Computed values

DFT (r2SCAN) gives Ca4Ta6O19 (space group I23) a mean on-site interatomic force constant (IFC) for Ca of 88 N/m, a mean on-site interatomic force constant (IFC) for Ta of 489 N/m and a mean on-site interatomic force constant (IFC) for O of 223 N/m.

r2SCAN+rVV10 and HSE06 predicts that CsTmCoS3 (space group Cmcm) has a strongest IR peak position of 203 cm⁻¹, an integrated IR intensity (strongest peak) of 453 km/mol, a combined IR intensity of all vibrational modes of 1735 km/mol and a highest polar LO phonon frequency of 353 cm⁻¹.

DFT (r2SCAN) predicts that MgHf3N4 (space group Pm-3m) has a dω_max/dP of 3.4 cm-1/GPa, a mode gamma of the highest-energy phonon of 1.59, a smallest Gruneisen parameter of phonon modes at 50 cm-1 and above of 1.36 and a K of 258 GPa.

r2SCAN+rVV10 predicts that RbNdTe2 (space group R-3m) has a specific heat c_v at 298 K of 0.202 J g⁻¹ K⁻¹.